According to at 0 K, r2SCAN, silver tetrathioarsenate (Ag3AsS4) (Pmn2_1) has a largest linear electro-optic coefficient at constant strain of 6.54 pm/V, a largest n³r at constant strain of 137.1 pm/V and a best-direction ratio of clamped n³r to the dielectric constant along the field of 13.34 pm/V.